LaMnSbO (space group P4/nmm) / r2SCAN / size of the spin moment per manganese atom with spin-orbit interaction included 4.07 Bohr magnetons